Simulation summary

compound & system & method & remark & transition-state energy (relative to the separated reactants) [eV] & activation barrier (from the adsorbed state) [eV] & shift of the transition-state energy by the inhibitor (inhibited less uninhibited surface, each at its best site) [eV] \\
\hline
amorphous SiO2 with 4.1 OH per nm² & reaction O-H* + Hf(MeCp)2Me(OMe) → O-Hf(MeCp)2(OMe)* + CH4 (Hf(MeCp)2Me(OMe) = methoxo(methyl)bis(methylcyclopentadienyl)hafnium) at a full inhibitor layer of butylphosphonic acid (bound by BuPO3H2 + OH* → PC4H10O3* + H2O; 3.4 per nm²), 1.45 nm² cell & optB88-vdW//r2SCAN+rVV10 & not checked against measurements; from a constrained structure, not a true saddle; one patch of a glass that a learned potential made; the slab has a lower form & 3.39 & 4.74 & 4.45 \\